DFT results

When Im-3m Mo(110) on P-6m2 WC(11-20), fit 4 is calculated with r2SCAN+rVV10, the work of separation per unit area is 5.31 J/m², the shortest nearest-neighbour distance across the interface is 2.06 Å and the Φ(film) − Φ(substrate) is -0.143 eV. We ran r2SCAN+rVV10 on Fm-3m KCl(100) on P-3m1 BaMg2Bi2(0001) and found that its work of separation per unit area is 0.415 J/m², its shortest nearest-neighbour distance across the interface is 2.55 Å and its interfacial dipole is -1.54 eV.